DFT results

crystal; case; theory; remark; ground-state IAO charge of Hf [e]
HfO₂/Si(001); "Hf atom (bonded to 5 O at 1.96 to 2.15 Å; 3.7 Å from the defect's centre; 2.3 Å into the amorphous HfO2 from the interface) at a Si vacancy (charge 0; 0.4 Å into the Si from the interface) in a stack"; HSE06 hybrid DFT; one small model of the interface; 1.54
a-HfO₂/a-Al₂O₃ stack; "Hf atom (bonded to 1 H at 1.98 Å and 6 O at 2.03 to 2.30 Å; bonded to the added H; 5.7 Å into the amorphous HfO2 from the other interface) at interstitial H (charge -1; 4.2 Å into the amorphous HfO2 from the interface) in a stack"; HSE06 hybrid DFT; "one small model of the interface; includes a wider rearrangement of the stack"; 1.42